MnGe2Se4 [R-3m, no. 166] / r2SCAN+rVV10 / modulus of elasticity in shear 23 GPa / modulus of elasticity in tension 58 GPa
Ca8WMo15O32 [C2, no. 5] / r2SCAN+U / modulus of elasticity in shear 23 GPa / modulus of elasticity in tension 65 GPa
Sb7O6F9 [Aem2, no. 39] / DFT-r2SCAN / modulus of elasticity in shear 13 GPa / modulus of elasticity in tension 32 GPa
Zr16BiAs15 [Im-3m] / DFT-r2SCAN / modulus of elasticity in shear 66 GPa / modulus of elasticity in tension 167 GPa